Computed values

monoclinic Ru2Sb3Te (space group No. 6) by DFT-r2SCAN => elastic stiffness C11 225 GPa, elastic stiffness C12 89.3 GPa, elastic stiffness C13 74.7 GPa, elastic stiffness C22 154 GPa, elastic stiffness C23 44.7 GPa, elastic stiffness C33 278 GPa